Computed values

According to rev-vdW-DF2, the reaction HCl* → Cl* + H* on Si-terminated MnP-type RhSi(011) (axes b < a < c) precovered with 8.8 Cl per nm² (periodic surface cell of 1.58 square nanometres) (remark: the saddle has no imaginary mode on a rigid slab) has a Cl-H distance in the transition state (breaking bond) of 2.77 Å, a net Bader charge on the adsorbate in the transition state of -0.46 e and a zero-point correction to the forward barrier of -0.02 eV.